{"formula": "low-density amorphous InGaZnO₄ (4.75 g/cm³)", "case": "O atom (bonded to 1 In and 2 Ga at 1.85 to 2.04 Å), defect-free, quenched sample 3", "xc": "HSE06 on r2SCAN geometries", "remark": "such values missed their lab check; a learned potential made the glass", "C_Q(¹⁷O) [MHz]": 5.63}